First-principles data

[r2SCAN] La2PtAl3 [R-3m], Pb substituting for Al, 1 in 12: a-axis lattice constant = 5.720 Å, c lattice constant = 13.72 Å, average distance from the impurity site to the 6 nearest atoms = 3.011 Å, change in average atomic volume = 2.472 %